Computed values

A two-dimensional structure of ThSrBr6 in Pmma (1L) was studied in rev-vdW-DF2 (remark: doubtful: it includes the strain energy of another functional's geometry), where its formation energy equals -2.13 eV/atom.
Sn2In2Ag5(001) surface in P-1 (thickness t = 11.2 Å) was studied in DFT (PBEsol), where its work function equals 4.13 eV.
alpha′-InAg3(311) surface (thickness t = 3.7 Å) was studied in r2SCAN meta-GGA, where its mean distance to the nearest neighbour equals 2.830 Å, its distance between the film's outermost nuclei equals 2.858 Å and its shortest distance between two atoms equals 2.815 Å.
Within DFT (PBEsol), Ni2PtCo2 in C2/m is found to have a volume of 11.4 Å³/atom.
Within SevenNet-0 (machine-learned potential), Ca3Cu2O5 in Immm is found to have a formation energy of -2.05 eV/atom.
Within HISS, the (010) surface of BaSr4O5 in C2/m (7.3 Å film) is found to have a calculated smallest direct gap of 3.284 eV.
Within BLYP, Zn replacing Ge (ZnGe) (4-fold site) in Ge3N4 in I4_1/amd (substituted fraction x = 1/12) (remark: doubtful: the moment doesn't fit the electron count, so bands are partly filled on this k-mesh) is found to have a net spin moment of the cell of 0.886 μB and a largest spin moment on one atom of 0.112 μB.
Within HSEsol, V2WO5N in Cm (middle dopant pair) (remark: doubtful: it includes the strain energy of another functional's geometry) is found to have an interaction energy of the pair (negative for attraction) of -0.459 eV.
Within optB88-vdW, W replacing Zr (WZr) in ZrGeO4 in I4_1/a (substituted fraction x = 1/4) (remark: doubtful: the run may have ended in a false, metastable or unconverged electronic or spin state) is found to have a net spin moment of the cell of 2 μB and a largest spin moment on one atom of 1.626 μB.
Within MACE-MPA-0 (machine-learned potential), MgHgSe2 in Cm is found to have a volume of 29.0 Å³/atom.
Within r2SCAN meta-GGA, the (100) surface of ZrAu2Al2 in P4/nmm (4.1 Å film) is found to have a work function of 4.24 eV.
Within rVV10, a two-dimensional structure of W2Ta2S7Se in Cm (thickness of 2 layers) (remark: doubtful) is found to have a work function of 5.82 eV.